DFT results

Task: estimate the HSE12s result for Pb2S2SeSn (space group P1, #1).
Answer: computed widest gap near the Fermi level 0.224 eV and computed gap between filled and empty levels 0.224 eV

Task: estimate the SCAN+rVV10 result for HfK2PbSe4 (space group P2/m, #10).
Answer: computed widest gap near the Fermi level 0.787 eV and computed gap between filled and empty levels 0.787 eV

Q: What does r²SCANh give for CoO2Se2Sr2Zn (space group Cm, #8)?
A: The computed widest gap near the Fermi level is 2.582 eV, the computed gap between filled and empty levels is 2.582 eV and the largest spin moment on one atom is 2.382 μB.

Q: What does r²SCANh give for aluminum on the niobium site in zeta-niobium pentoxide (1 in every 8 substituted)?
A: The computed widest gap near the Fermi level is 2.205 eV, the computed gap between filled and empty levels is 2.205 eV, the net spin moment of the cell is 2 μB and the largest spin moment on one atom is 0.828 μB.
In experiments on undoped Nb2O5 (orthorhombic, Pbam), the band gap is 3.5 eV.

Q: What does PBE0 give for Ir substituting for Ta (3-fold site) in Ba5Ta4O15 (space group P-3m1) (1 in 4) (remark: doubtful: the run may have ended in a false, metastable or unconverged electronic or spin state)?
A: The computed widest gap near the Fermi level is 1.474 eV and the computed gap between filled and empty levels is 0.000 eV.
As measured, Ba5Ta4O15 (P-3m1) has a band gap of 4.06 eV (undoped).

Task: estimate the DD-RSH-CAM result for thallium on the mercury site in HgMg3Se4 (space group P-43m, #215) (1 in every 4 substituted).
Answer: computed widest gap near the Fermi level 1.335 eV, computed gap between filled and empty levels 0.619 eV, net spin moment of the cell 1 μB and largest spin moment on one atom 0.237 μB

Task: estimate the GFN1-xTB (tight binding) result for AlAsB4N4 (space group I-4m2, #119).
Answer: computed widest gap near the Fermi level 1.461 eV and computed gap between filled and empty levels 1.461 eV

Task: estimate the PBE0-1/3 result for a neutral strontium self-interstitial in GaO8RuSr4 (space group Cmmm, #65) (28-atom supercell) (remark: not the ground state; doubtful).
Answer: computed widest gap near the Fermi level 3.548 eV

Task: estimate the r²SCANh result for Al5P4Sb (space group R3m, #160).
Answer: computed widest gap near the Fermi level 0.683 eV and computed gap between filled and empty levels 0.683 eV

Task: estimate the HSE06 result for a neutral cesium vacancy defect in CsHg2InTe4 (space group I222, #23) (32-atom supercell) (remark: doubtful: the k-mesh, or the interpolation on it, may be too coarse).
Answer: computed widest gap near the Fermi level 1.897 eV and computed gap between filled and empty levels 0.116 eV

Q: What does HSE06 give for K substituting for Sr in scheelite-type SrMoO4 (space group I41/a) (1 in 8)?
A: The computed widest gap near the Fermi level is 4.971 eV, the computed gap between filled and empty levels is 0.000 eV, the net spin moment of the cell is 1 μB and the largest spin moment on one atom is 0.104 μB.

Q: What does r²SCAN give for zinc-blende ZnS?
A: The computed widest gap near the Fermi level is 2.725 eV and the computed gap between filled and empty levels is 2.725 eV.
Experimentally, it has a band gap of 3.84 eV (β, zincblende).